Crystal	Space group	System	Method	Result
ordered Mg0.4Zn0.6S0.8Te0.2	R3m, rhombohedral	-	r²SCAN	lattice constant a 3.975 Å; lattice constant c 49.54 Å; density 3.679 g/cm³; mean distance to the nearest neighbour 2.395 Å
ordered Mg0.5Cd0.5Se0.5Te0.5	R3m, rhombohedral	P = 1 GPa	r2SCANh	calculated smallest direct gap 2.050 eV